Computed values

* InTiVCl6 in C2/c: r2SCAN+U+rVV10 shifted to the HSE06 gap refractive index at long wavelengths 1.94, electronic permittivity 3.78, refractive index at 589 nm 2.13, birefringence at long wavelengths 0.041, birefringence at 589 nm 0.167, onset of direct absorption at 1 per μm 2.22 eV
* La2MgMnSe5 in Cmc2_1: r2SCAN shifted to the HSE06 gap refractive index at long wavelengths 2.71, electronic permittivity 7.36, refractive index at 589 nm 3.01, birefringence at long wavelengths 0.020, birefringence at 589 nm 0.014, onset of direct absorption at 1 per μm 2.19 eV
* (NO2)RuF6 in Cmmm: r2SCAN+rVV10 shifted to the HSE06 gap refractive index at long wavelengths 1.73, electronic permittivity 2.98, refractive index at 589 nm 1.76, birefringence at long wavelengths 0.253, birefringence at 589 nm 0.265, Abbe number 27
* C20H14F2N2 in P2_1/c: r2SCAN+rVV10 shifted to the HSE06 gap refractive index at long wavelengths 2.02, electronic permittivity 4.08, refractive index at 589 nm 2.37, birefringence at long wavelengths 0.957, birefringence at 589 nm 1.649, onset of direct absorption at 1 per μm 2.50 eV